Simulation summary

Crystal, System, Method, Remark, QCC C_Q for In-115 [MHz]
melt-quenched amorphous InGaZnO4 (quench rate 270 K/ps), "In atom (bonded to 6 O; 3.39 Å from the defect) at interstitial H (charge -1; as H on metal; nearest metals Ga at 1.7 Å, Ga at 1.8 Å, Ga at 2.5 Å, In at 2.8 Å and Ga at 3.2 Å)", HSE06 on r2SCAN geometries, "such values missed their lab check, which had only other elements; a learned potential made the glass; usually not the lowest form at this charge; includes a lasting rearrangement of the glass", -210